Simulation summary

rev-vdW-DF2//r²SCAN+rVV10 run on OH-terminated amorphous HfO₂ (6.7 OH nm⁻²), reaction Hf(NMe2)4 → HfC8H24N4(H)* (in which the surface's O-H bond parts, with what it took from the surface in brackets; Hf(NMe2)4 = tetrakis(dimethylamido)hafnium) at a full inhibitor layer of benzotriazole (bound by benzotriazole + OH* → C6H4N3* + H2O; 4.2 per nm²), 1.19 nm² of surface per supercell (remark: not checked against measurements; one patch of a glass that a learned potential made; the inhibitors move aside, over an unknown barrier) finished: E_TS relative to the separated reactants = 1.76 eV, energy barrier with respect to the adsorbed state = 2.49 eV
r²SCAN+rVV10 run on clean (100) surface of TiN, reaction [C8H17O3P]H* + MoO2Cl2 → [C8H17O3P]MoOCl2(OH)* at a full inhibitor layer of octylphosphonic acid (bound by OctPO3H2 → PC8H18O3* + ½ H2; 5.0 per nm²), 1.78 nm² of surface per supercell (remark: not checked against measurements; the top may be a constrained point on the way into the layer; the top may be too high) finished: E_TS relative to the separated reactants = -0.38 eV
rev-vdW-DF2//r²SCAN+rVV10 run on pristine W(110), reaction WF6 → WF5* + F* at a full inhibitor layer of aniline (bound by aniline → C6H6N* + ½ H2; 2.7 per nm²), less one molecule per cell,, 1.48 nm² of surface per supercell (remark: not checked against measurements) finished: E_TS relative to the separated reactants = -2.73 eV, energy barrier with respect to the adsorbed state = 0.14 eV, change in transition-state energy on inhibition, inhibited minus uninhibited, most favourable site on each surface = -1.16 eV, reaction energy to the adsorbed products, relative to the separated reactants = -2.87 eV
r²SCAN+rVV10 run on bare Cu(111), reaction HfCp2Me2 → Hf(C5H5)2Me* + Me* (HfCp2Me2 = bis(cyclopentadienyl)dimethylhafnium) at a full inhibitor layer of butanethiol (bound by BuSH → C4H9S* + ½ H2; 6.1 per nm²), less one molecule per cell,, 1.48 nm² cell (remark: not checked against measurements; from a constrained structure, not a true saddle) finished: E_TS relative to the separated reactants = 3.19 eV, energy barrier with respect to the adsorbed state = 3.82 eV, change in transition-state energy on inhibition, inhibited minus uninhibited, most favourable site on each surface = 3.55 eV
r²SCAN+rVV10 run on (2×2) oxygen-covered Ru(0001) surface (¼ ML in threefold hcp sites), reaction Ru(EtCp)2 → C14H17Ru* + H* (by C-H scission, on the surface's metal atoms; Ru(EtCp)2 = bis(ethylcyclopentadienyl)ruthenium) at a full inhibitor layer of butanethiol (bound by BuSH → C4H9S* + ½ H2; 5.7 per nm²), 1.76 nm² of surface per supercell (remark: not checked against measurements; from a constrained structure, not a true saddle) finished: E_TS relative to the separated reactants = 5.18 eV, energy barrier with respect to the adsorbed state = 5.73 eV, change in transition-state energy on inhibition, inhibited minus uninhibited, most favourable site on each surface = 6.28 eV
HSE06-D3(BJ)//r²SCAN+rVV10 run on methylated amorphous SiO2 (a model of SiOCH), with 2.8 Si-CH3 and 1.4 OH per nm², carrying the product of O-H* + CoCp(CO)2 → O-Co(CO)2* + CpH, reaction Co(CO)2* + H2 → CoH(CO)2* + H* (with that H on an atom that held the fragment), 1.45 nm² of surface per supercell (remark: not checked against measurements; a structure isn't fully relaxed; one patch of a glass that a learned potential made; the slab may have a lower form) finished: E_TS relative to the separated reactants = 0.24 eV, reaction energy to the adsorbed products, relative to the separated reactants = -0.20 eV